| Formula | Case | Theory | Remark | Electronic reaction energy [eV] | Reaction free energy with each gas at 1 bar (200 °C) [eV] | Reaction free energy with each gas at 1 bar (300 °C) [eV] | Reaction free energy with each gas at 1 bar (400 °C) [eV] |
|---|---|---|---|---|---|---|---|
| reaction MoCp(CO)2(NO)(g) → Mo(s) + 3/2 C2H2(g) + HCN(g) + 3 CO(g) + 1/2 H2(g) | - | RPBE//rev-vdW-DF2 | this method missed its lab check, putting depositions too far uphill | 5.67 | 1.53 | 0.77 | 0.01 |
| reaction 3/2 Zn(C2H5)2(g) + 1/2 [IrCl3]2(g) → Ir(s) + 3/2 ZnCl2(g) + 3/2 C2H4(g) + 3/2 C2H6(g) | - | RPBE//rev-vdW-DF2 | this method missed its lab check, putting depositions too far uphill | -4.19 | -5.77 | -6.07 | -6.38 |
| the reaction Ru(cymene)(chd)(g) + 5 H2(g) → Ru(s) + 8 C2H4(g) | chd: 1,3-cyclohexadiene, cymene: p-cymene | RPBE//rev-vdW-DF2 | this method missed its lab check, putting depositions too far uphill | 1.06 | -1.20 | -1.75 | -2.27 |
| reaction Ti(CH3CH(CH3)O)4(g) + 5 Al(CH3)3(g) → TiAl(s) + 4 Al(CH3CH(CH3)O)(CH3)2(g) + 7/3 CH3CCH(g) + 35/6 H2(g) | - | optB88-vdW//rev-vdW-DF2 | this method missed its lab check, putting depositions too far uphill | 6.77 | 2.48 | 1.78 | 1.08 |
| the reaction 2 RuSi(s) + SiH4(g) → Ru2Si3(s) + 2 H2(g) | - | RPBE//rev-vdW-DF2 | not checked against measurements | -0.56 | -1.05 | -1.14 | -1.23 |
| reaction 1/2 [RhCl(PF3)2]2(g) + 3/2 Al(C2H5)3(g) → RhAl(s) + 1/2 Al(C2H5)Cl2(g) + 2 PF3(g) + 2 C2H4(g) + 2 C2H6(g) | - | RPBE//rev-vdW-DF2 | this method missed its lab check, putting depositions too far uphill | -2.41 | -5.59 | -6.20 | -6.80 |
| the reaction 3 RhCl(PF3)2(g) + 11 SiH2I2(g) → Rh3Si4(s) + 11/2 SiI4(g) + 6 PF3(g) + 3/2 SiCl2(g) + 11 H2(g) | - | r²SCAN+rVV10//rev-vdW-DF2 | this method missed its lab check, putting depositions too far uphill | -4.39 | -9.99 | -11.00 | -12.01 |
| reaction [NiCl2]2(g) + 4 SiHCl3(g) → Ni2Si(s) + 3 SiCl4(g) + 4 HCl(g) | - | RPBE//rev-vdW-DF2 | this method missed its lab check, putting depositions too far uphill | -2.50 | -3.15 | -3.27 | -3.40 |
| the reaction Ni(CH2CHCH2)2(g) + 2/3 Si3H8(g) → NiSi2(s) + 3 C2H2(g) + 14/3 H2(g) | - | optB88-vdW//rev-vdW-DF2 | this method missed its lab check, putting depositions too far uphill | 4.78 | 0.47 | -0.28 | -1.05 |
| reaction 2 CoCp2(g) + 5/2 [Al(N(CH3)2)3]2(g) + 5/2 H2(g) → Co2Al5(s) + 15 CH3NCH2(g) + 10 C2H4(g) | - | optB88-vdW//rev-vdW-DF2 | this method missed its lab check, putting depositions too far uphill | 22.79 | 6.32 | 3.18 | 0.07 |
| deposition of solid Ta from gaseous TaCl5 and Al(CH3)3 by TaCl5 + 5 Al(CH3)3 → Ta + 5 Al(CH3)2Cl + 5 CH3, with all other species gaseous | - | optB88-vdW//rev-vdW-DF2 | this method missed its lab check, putting depositions too far uphill | 6.90 | 3.68 | 3.10 | 2.52 |
| the reaction 3 Ir(EtCp)(cod)(g) + 5 SiH4(g) → Ir3Si5(s) + 3 cyclo[C(CHCH3)CHCHCHCH](g) + 3 CHCCCH(g) + 6 C2H2(g) + 41/2 H2(g) | cod: 1,5-cyclooctadiene | r²SCAN+rVV10//rev-vdW-DF2 | this method missed its lab check, putting depositions too far uphill | 28.69 | 7.92 | 4.33 | 0.67 |
| reaction MoF6(g) + 7/2 SiH4(g) → MoSi2(s) + 3/2 SiF4(g) + 7 H2(g) | - | r²SCAN+rVV10//rev-vdW-DF2 | this method missed its lab check, putting depositions too far uphill | -8.60 | -10.66 | -11.05 | -11.45 |
| the reaction 3/4 [Al(N(CH3)2)3]2(g) + IrCl(CO)3(g) → IrAl(s) + 1/2 Al(N(CH3)2)Cl2(g) + 4 CH3NCH2(g) + 3 CO(g) + 2 H2(g) | - | RPBE//rev-vdW-DF2 | this method missed its lab check, putting depositions too far uphill | 4.44 | -2.05 | -3.21 | -4.37 |
| the reaction SiHCl3(g) → 1/4 Si(s) + 3/4 SiCl4(g) + 1/2 H2(g) | - | optB88-vdW//rev-vdW-DF2 | not checked against measurements | 0.00 | -0.06 | -0.07 | -0.09 |
| the reaction 4 CoAl(s) + Co(acac)3(g) → 2 Al2O3(s) + 5 Co(s) + 39/4 C(s) + 21/4 CH4(g) | acac: acetylacetonate | RPBE//rev-vdW-DF2 | this method missed its lab check, putting depositions too far uphill | -15.67 | -17.89 | -18.27 | -18.62 |
| reaction Ta(CH3)3Cl2(g) + 7 SiH4(g) → TaSi2(s) + 3 SiH3CH3(g) + 2 SiH3Cl(g) + 13/2 H2(g) | - | RPBE//rev-vdW-DF2 | this method missed its lab check, putting depositions too far uphill | -2.81 | -4.60 | -4.95 | -5.32 |
| reaction Ni(PF3)4(g) + SiCl4(g) + 2 H2(g) → NiSi(s) + 4 PF3(g) + 4 HCl(g) | - | r²SCAN+rVV10//rev-vdW-DF2 | this method missed its lab check, putting depositions too far uphill | 4.82 | 1.52 | 0.89 | 0.27 |
| reaction Co(iPr-amd)2(g) + 2 SiH3N(CH3)2(g) → CoSi2(s) + 2 HN(CH3)2(g) + 2 CH3CCH(g) + 4 CH3CN(g) + C2H4(g) + 7 H2(g) | iPr-amd: N,N'-diisopropylacetamidinate | r²SCAN+rVV10//rev-vdW-DF2 | this method missed its lab check, putting depositions too far uphill | 10.88 | 0.20 | -1.69 | -3.58 |
| the reaction Rh(C2H4)2(acac)(g) + 7 O2(g) → Rh(s) + 7 CO2(g) + 2 CO(g) + 15/2 H2(g) | acac: acetylacetonate | optB88-vdW//rev-vdW-DF2 | this method missed its lab check, putting depositions too far uphill | -24.86 | -31.15 | -32.18 | -33.23 |
| reaction 9/2 [Cu(Me-amd)]2(g) + 9 [Al(CH3)2Cl]2(g) → Cu9Al4(s) + 9 Al(Me-amd)Cl2(g) + 5 Al(CH3)3(g) + 21 CH3(g) | Me-amd: N,N'-dimethylacetamidinate | RPBE//rev-vdW-DF2 | this method missed its lab check, putting depositions too far uphill | 25.45 | 6.60 | 3.15 | -0.25 |
| the reaction 2 Ru(dmbd)(CO)3(g) + 6 SiH3Cl(g) → Ru2Si3(s) + 3 SiCl2(g) + 6 C2H2(g) + 6 CO(g) + 13 H2(g) | dmbd: 2,3-dimethylbutadiene | optB88-vdW//rev-vdW-DF2 | this method missed its lab check, putting depositions too far uphill | 21.49 | 6.37 | 3.67 | 0.95 |
| reaction RuH2(PF3)4(g) + 3/2 [Al(CH3)2Cl]2(g) + 1/2 H2(g) → RuAl(s) + 2 Al(CH3)3(g) + 4 PF3(g) + 3 HCl(g) | - | optB88-vdW//rev-vdW-DF2 | this method missed its lab check, putting depositions too far uphill | 6.66 | 1.80 | 0.87 | -0.04 |
| reaction 53/3 CuAl2(s) + Cu(dmap)2(g) → 2/3 Al2O3(s) + 10/3 Al4C3(s) + 56/3 CuAl(s) + 2 AlN(s) + 12 H2(g) | dmap: 1-dimethylamino-2-propoxide | r²SCAN+rVV10//rev-vdW-DF2 | this method missed its lab check, putting depositions too far uphill | -16.70 | -24.45 | -25.47 | -26.52 |